{"formula": "trigonal Hf5NbC6", "sg": "P-3m1, #164", "case": "tungsten substituting for niobium, 1 in 4", "xc": "PET-MAD-S 1.6 (machine-learned potential)", "substitution energy E_sub [eV]": 1.6}